amorphous Al₂O₃ with 7.2 OH/nm², AsH3 adsorbed, 1.11 nm² cell by transition-state theory on ωB97M-V//r2SCAN+rVV10 (remark: not checked against measurements; one patch of a glass that a learned potential made; the slab has a lower form) -> Arrhenius activation energy of molecular desorption (250 °C) 0.29 eV, log10 of the rate constant of molecular desorption in s⁻¹ (150 °C) 11.5, log10 of the rate constant of molecular desorption in s⁻¹ (250 °C) 12.2, log10 of the rate constant of molecular desorption in s⁻¹ (350 °C) 12.7, log10 of the rate constant of molecular desorption in s⁻¹ (450 °C) 12.9
non-crystalline Si₃N₄ with 4.3 surface NH₂ and 4.3 surface NH per square nanometer, tetrakis(dimethylamido)zirconium adsorbed, 1.16 nm² cell by transition-state theory on HSE06-D3(BJ)//r2SCAN+rVV10 (remark: not checked against measurements; one patch of a glass that a learned potential made; the slab has a lower form) -> Arrhenius activation energy of molecular desorption (250 °C) 1.21 eV, log10 of the rate constant of molecular desorption in s⁻¹ (150 °C) 6.4, log10 of the rate constant of molecular desorption in s⁻¹ (250 °C) 9.2, log10 of the rate constant of molecular desorption in s⁻¹ (350 °C) 11.0, log10 of the rate constant of molecular desorption in s⁻¹ (450 °C) 12.4
amorphous TiO₂ with 4.1 OH/nm², tetrakis(dimethylamido)titanium adsorbed, 1.46 nm² cell by transition-state theory on ωB97M-V//r2SCAN+rVV10 (remark: not checked against measurements; one patch of a glass that a learned potential made) -> Arrhenius activation energy of molecular desorption (250 °C) 1.77 eV, log10 of the rate constant of molecular desorption in s⁻¹ (150 °C) 3.3, log10 of the rate constant of molecular desorption in s⁻¹ (250 °C) 7.3, log10 of the rate constant of molecular desorption in s⁻¹ (350 °C) 10.0, log10 of the rate constant of molecular desorption in s⁻¹ (450 °C) 12.0
clean (0001) surface of ruthenium, HfCl4 adsorbed on a full inhibitor layer of acetic acid (bound by AcOH → C2H3O2* + ½ H2; 7.6 per nm²), less one molecule per cell,, 1.57 nm² cell by transition-state theory on optB88-vdW//r2SCAN+rVV10 (remark: not checked against measurements; the inhibitors move aside, over an unknown barrier; with estimated vibrations) -> Arrhenius activation energy of molecular desorption (250 °C) 1.02 eV, log10 of the rate constant of molecular desorption in s⁻¹ (150 °C) 5.4, log10 of the rate constant of molecular desorption in s⁻¹ (250 °C) 7.7, log10 of the rate constant of molecular desorption in s⁻¹ (350 °C) 9.3
methyl-terminated amorphous SiO₂ with residual OH (2.8 Si-CH₃ and 1.4 OH per nm²), a model of SiOCH, WF6 adsorbed, 1.45 nm² cell by transition-state theory on r2SCAN+rVV10 (remark: not checked against measurements; one patch of a glass that a learned potential made; the slab may have a lower form) -> Arrhenius activation energy of molecular desorption (250 °C) 0.41 eV, log10 of the prefactor of molecular desorption in s⁻¹ (250 °C) 15.6, log10 of the rate constant of molecular desorption in s⁻¹ (150 °C) 10.7, log10 of the rate constant of molecular desorption in s⁻¹ (250 °C) 11.7, log10 of the rate constant of molecular desorption in s⁻¹ (350 °C) 12.3, log10 of the rate constant of molecular desorption in s⁻¹ (450 °C) 12.7
clean (110) surface of molybdenum, (1-ethyl-1,4-cyclohexadiene)(ethylbenzene)ruthenium adsorbed, 1.12 nm² cell by transition-state theory on rev-vdW-DF2//r2SCAN+rVV10 (remark: this method missed its lab check on desorption; crowded by its periodic images; the adsorbed molecule has a nearly broken bond) -> Arrhenius activation energy of molecular desorption (250 °C) 4.21 eV, log10 of the rate constant of molecular desorption in s⁻¹ (150 °C) -31.7, log10 of the rate constant of molecular desorption in s⁻¹ (250 °C) -22.1, log10 of the rate constant of molecular desorption in s⁻¹ (350 °C) -15.6, log10 of the rate constant of molecular desorption in s⁻¹ (450 °C) -10.9
clean (111) surface of copper, HfCl4 adsorbed on a full inhibitor layer of 2,2,6,6-tetramethyl-3,5-heptanedione (enol) (bound by Hthd → C11H19O2* + ½ H2; 1.3 per nm²), 1.48 nm² cell by transition-state theory on r2SCAN+rVV10 (remark: not checked against measurements; the inhibitors move aside, over an unknown barrier; with estimated vibrations) -> Arrhenius activation energy of molecular desorption (250 °C) 0.43 eV, log10 of the prefactor of molecular desorption in s⁻¹ (250 °C) 16.5, log10 of the rate constant of molecular desorption in s⁻¹ (150 °C) 11.3, log10 of the rate constant of molecular desorption in s⁻¹ (250 °C) 12.3, log10 of the rate constant of molecular desorption in s⁻¹ (350 °C) 13.0
amorphous HfO₂ with 6.7 OH/nm², H2O adsorbed on a full inhibitor layer of 3-hexyne (bound by hexyne + H* → C6H11*; 2.5 per nm²), 1.19 nm² cell by transition-state theory on rev-vdW-DF2//r2SCAN+rVV10 (remark: r2SCAN+rVV10 missed its lab check on layers' densities and losses; one patch of a glass that a learned potential made) -> Arrhenius activation energy of molecular desorption (250 °C) 0.80 eV, log10 of the rate constant of molecular desorption in s⁻¹ (150 °C) 7.0, log10 of the rate constant of molecular desorption in s⁻¹ (250 °C) 8.9, log10 of the rate constant of molecular desorption in s⁻¹ (350 °C) 10.1, log10 of the rate constant of molecular desorption in s⁻¹ (450 °C) 10.9
hydroxylated monoclinic ZrO2(-111), with 4.5 bridging OH per nm², MoCl5 adsorbed on a full inhibitor layer of acetic acid (bound by AcOH + OH* → C2H3O2* + H2O; 4.5 per nm²), 1.33 nm² cell by transition-state theory on optB88-vdW//r2SCAN+rVV10 (remark: not checked against measurements; with estimated vibrations) -> Arrhenius activation energy of molecular desorption (400 °C) 0.72 eV, log10 of the rate constant of molecular desorption in s⁻¹ (250 °C) 9.6, log10 of the rate constant of molecular desorption in s⁻¹ (400 °C) 11.2, log10 of the rate constant of molecular desorption in s⁻¹ (550 °C) 12.1
clean (110) surface of tungsten, HfCl4 adsorbed on a full inhibitor layer of 1-hexene (bound by BuCHCH2 → C6H11* + ½ H2; 3.4 per nm²), less one molecule per cell,, 1.48 nm² cell by transition-state theory on r2SCAN+rVV10 (remark: not checked against measurements; it binds more strongly between the inhibitors; rates may be too high at low temperature; with estimated vibrations) -> Arrhenius activation energy of molecular desorption (250 °C) 0.53 eV, log10 of the prefactor of molecular desorption in s⁻¹ (250 °C) 16.5, log10 of the rate constant of molecular desorption in s⁻¹ (150 °C) 10.1, log10 of the rate constant of molecular desorption in s⁻¹ (250 °C) 11.3, log10 of the rate constant of molecular desorption in s⁻¹ (350 °C) 12.1
amorphous Ta₂O₅ with 4.7 OH/nm², HfCl4 adsorbed on a full inhibitor layer of aniline (bound by aniline + OH* → C6H6N* + H2O; 3.9 per nm²), less one molecule per cell,, 1.27 nm² cell by transition-state theory on rev-vdW-DF2//r2SCAN+rVV10 (remark: not checked against measurements; one patch of a glass that a learned potential made; the slab has a lower form; with estimated vibrations) -> Arrhenius activation energy of molecular desorption (250 °C) 0.85 eV, log10 of the rate constant of molecular desorption in s⁻¹ (150 °C) 7.6, log10 of the rate constant of molecular desorption in s⁻¹ (250 °C) 9.5, log10 of the rate constant of molecular desorption in s⁻¹ (350 °C) 10.9
TiN(111) surface with a full O monolayer at bulk-continuation N sites, one in three O present as O-H, butanal adsorbed, 0.93 nm² cell by transition-state theory on optB88-vdW//r2SCAN+rVV10 (remark: not checked against measurements) -> Arrhenius activation energy of molecular desorption (250 °C) 0.74 eV, log10 of the rate constant of molecular desorption in s⁻¹ (150 °C) 8.5, log10 of the rate constant of molecular desorption in s⁻¹ (250 °C) 10.2, log10 of the rate constant of molecular desorption in s⁻¹ (350 °C) 11.3, log10 of the rate constant of molecular desorption in s⁻¹ (450 °C) 12.1
bare C54 TiSi₂(001) surface, tricarbonyl(trimethylenemethane)ruthenium adsorbed on a full inhibitor layer of acetylacetone (enol) (bound by Hacac → C5H7O2* + H*; 2.6 per nm²), less one molecule per cell,, 1.57 nm² cell by transition-state theory on rev-vdW-DF2//r2SCAN+rVV10 (remark: not checked against measurements; the slab has a lower form; with estimated vibrations) -> Arrhenius activation energy of molecular desorption (250 °C) 1.45 eV, log10 of the rate constant of molecular desorption in s⁻¹ (150 °C) 2.0, log10 of the rate constant of molecular desorption in s⁻¹ (250 °C) 5.3, log10 of the rate constant of molecular desorption in s⁻¹ (350 °C) 7.5
clean (0001) surface of cobalt, dicarbonyl(methylcyclopentadienyl)(nitrosyl)molybdenum adsorbed, 0.84 nm² cell by transition-state theory on rev-vdW-DF2//r2SCAN+rVV10 (remark: this method missed its lab check on desorption) -> Arrhenius activation energy of molecular desorption (250 °C) 3.06 eV, log10 of the rate constant of molecular desorption in s⁻¹ (150 °C) -16.0, log10 of the rate constant of molecular desorption in s⁻¹ (250 °C) -9.0, log10 of the rate constant of molecular desorption in s⁻¹ (350 °C) -4.3, log10 of the rate constant of molecular desorption in s⁻¹ (450 °C) -0.9